Computed values

At the r2SCAN + transition-state theory with r2SCAN vibrations level, Al2Ca (#227) (Al excess of 0.2 at.%) (remark: this method missed its lab check on diffusion in compounds; a lower path may exist) shows a prefactor of the net-transport (not tracer) diffusivity of whole formula units of 2e-07 cm²/s.